Simulation summary

We ran a constant relaxation time in r²SCAN with spin-orbit coupling on AlNi$_{2}$Hf$_{2}$Sb (I$\bar{4}$2d) (temperature: 300, doping: 20) and found that its constant-relaxation-time thermoelectric power for 10²⁰ electrons/cm³ at 300 K is -172 uV/K and its thermopower at 300 K for hole doping of 10²⁰ cm⁻³ within the constant scattering time approximation is 277 uV/K.
We ran a constant relaxation time in r²SCAN with spin-orbit coupling on cubic antiperovskite Ca$_{3}$SbN (temperature: 300, doping: 20) and found that its constant-relaxation-time thermoelectric power for 10²⁰ electrons/cm³ at 300 K is -74 uV/K and its thermopower at 300 K for hole doping of 10²⁰ cm⁻³ within the constant scattering time approximation is 58 uV/K.
We ran a constant relaxation time in r²SCAN on Pr$_{2}$SeS$_{2}$ (Pnma) (temperature: 300, doping: 20) and found that its constant-relaxation-time thermoelectric power for 10²⁰ electrons/cm³ at 300 K is -66 uV/K and its thermopower at 300 K for hole doping of 10²⁰ cm⁻³ within the constant scattering time approximation is 144 uV/K.
We ran Boltzmann transport at a constant relaxation time (r²SCAN's bands fitted to HSE06's, with spin-orbit coupling) on Heusler Ru2TaAl (Fm-3m) (temperature: 300, bands: hse06, doping: 20) and found that its constant-relaxation-time thermoelectric power for 10²⁰ electrons/cm³ at 300 K is -71 uV/K, its electron conductivity effective mass m*$_{c}$ (n = 10²⁰ cm⁻³, T = 300 K) is 0.28 m_e, its n-type Fermi surface complexity factor N$_{v}$*K* at 10²⁰ cm⁻³ and 300 K is 2.6, its peak thermoelectric power factor (PF) for electrons at 300 K with a constant relaxation time of 10 fs is 6.0 μW/(cm K²), its best-axis power factor S²σ at optimal electron doping at 300 K for a relaxation time of 10 fs is 6.0 μW/(cm K²) and its thermoelectric power factor (PF) anisotropy ratio, best/worst axis, with electron doping optimized for the best axis (T = 300 K) is 1.0.